Calculated properties

Crystal & Case & Functional & Remark & Threshold recoil energy [eV] & Ratio of the threshold recoil energy to the frozen-atom removal energy \\
\hline
clean Ru(0001) surface after addition of 1.3 N/nm² & recoil ejection of N from the surface, N knocked outward at 0° to the surface normal, no atom higher, 3 N-Ru bonds to the substrate, 0.76 nm² supercell at 0 K & r2SCAN molecular dynamics & this method missed its lab check on differences between elements' cohesive energies & 6.41 & 1.03 \\
AlN(0001) with OH on three in four of the top Al atoms and H$_2$O on the rest & recoil ejection of H from the surface, outermost H atom with 1 H-O bond to the surface, recoil along the outward surface normal, 1.00 nm² cell, 0 K & r2SCAN molecular dynamics & not checked against measurements & 6.04 & 1.13 \\
rearranged form of amorphous HfO2 with F, then modified (added HF: 3.3 per nm²) & recoil ejection of OH from the surface, kick along the outward normal to the group OH as a whole, which has 3 O-Hf bonds to the surface and whose O lies 3.07 Å below the highest atom, 1.19 nm² cell at 0 K & r2SCAN molecular dynamics & not checked against measurements; a learned potential made the glass; the threshold for a recoil of one of its atoms alone could be quite different & 7.90 & 1.18 \\
initially clean TiN(100) with 16.8 Cl atoms added per nm² & recoil ejection of TiCl3 from the surface, TiCl$_3$ recoiling as a unit along the outward normal, bound to the surface by 3 Ti–Cl bonds, its Ti initially 1.69 Å below the uppermost atom, 0.71 nm² supercell at 0 K & r2SCAN molecular dynamics & not checked against measurements; may be off, as the trajectory didn't conserve energy well; the threshold for a recoil of one of its atoms alone could be quite different & 2.53 & 0.89 \\